DFT results

crystal; system; functional; remark; isotropic ¹¹B hyperfine coupling constant [MHz]; b(¹¹B) (A∥ = a + 2b) [MHz]
h-BN; N-on-B antisite defect paired with an O substitutional on N (N_{B}–O_{N}), at the measured lattice, charge 0, spin 1/2, about Cs symmetry, nucleus: B with 3 N at 1.46 to 1.48 Å, 2.49 Å from the atom with the most spin, mean of 2 alike; HSE06; in a test radical the isotropic part was over 25% off the all-electron value; 11.4; 2.72